First-principles data

At the r²SCAN level, RbTaTe3 (space group C222_1, orthorhombic) shows a net magnetization of 0.00 Bohr magnetons per atom.
According to GGA-PBE, Cs3ScBr4Cl2 (space group C2/c) has a volume per atom of 46.9 Å3/atom.
According to r²SCAN, EuIrGe3 (space group I4mm, tetragonal) has a ΔEf of -0.64 eV/atom.
At the r²SCAN level, elpasolite K2LiScF6 shows a ΔEf of -3.61 eV/atom.